Simulation summary

Formula	System	Functional	∫(ρ↑ − ρ↓) dV over the atom's Voronoi cell [electrons]
low quartz (SiO₂)	substitutional iron on the silicon site (FeSi), charge -2, spin 2, about C2 symmetry, nucleus: Si with 4 O at 1.56 to 1.65 Å, 3.11 Å from the atom with the most spin, mean of 2 alike	r²SCAN on HSE06 geometries	0.009